M06-SX run on AlInB8P6Sb4 [Pm] finished: calculated bandgap energy = 0.79 eV
LAK run on Cd₃PbS₃Se [P4/mmm, no. 123] finished: mean density of states in a window of roughly ±0.2 eV centred on E_F = 0.085 states/eV per atom
LDA run on RuTi₃ [Immm, no. 71] finished: calculated bandgap energy = 0.00 eV
PBEsol run on HfNi₄Zr [F4̄3m, no. 216] finished: mean density of states in a window of roughly ±0.2 eV centred on E_F = 0.852 states/eV per atom, Voigt–Reuss–Hill shear modulus = 87.83 GPa, E_Hill = 228.5 GPa, second-order elastic constant C11 = 294.1 GPa, second-order elastic constant C12 = 140.2 GPa, second-order elastic constant C44 = 95.90 GPa
PBEsol run on GaB5P6 [P3m1] finished: volume per atom = 12.7 Å³/atom
r2SCAN run on NiCu10Al3 [P3m1], at 12 GPa finished: unit-cell edge length a = 2.561 Å, c-axis lattice parameter = 27.87 Å, D_calc = 8.130 g/cm^3, average nearest-neighbour interatomic distance = 2.473 Å, minimum first-shell distance around Cu = 2.440 Å, longest Cu bond length in the first coordination shell = 2.561 Å
PET-OMat-S (machine-learned potential) run on Hf₃N₄Sc₂ [P3̄m1, no. 164] finished: volume per atom = 12.9 Å³/atom
PET-OMAD-S (machine-learned potential) run on Pb2MgSSe2 [I4mm] finished: lowest optical-branch frequency at the BZ center (negative for an imaginary mode) = 24.95 cm⁻¹
MACE-MPA-0 (machine-learned potential) run on In5Ga2AlN8 [P3m1] finished: volume per atom = 14.3 Å³/atom
r2SCAN+D3(BJ) run on C₃S₈ [P1̄, no. 2] finished: lowest optical-branch frequency at the BZ center (negative for an imaginary mode) = 37.93 cm⁻¹
PBEsol+SOC run on VMnCoPt [Pmmm] (remark: doubtful) finished: total magnetic moment per atom = 0.32 μB/atom
PET-MAD-S 1.6 (machine-learned potential) run on HgSn₂Sr [Cmcm, no. 63] (remark: without LO-TO splitting) finished: ω_max(Γ) = 166 cm⁻¹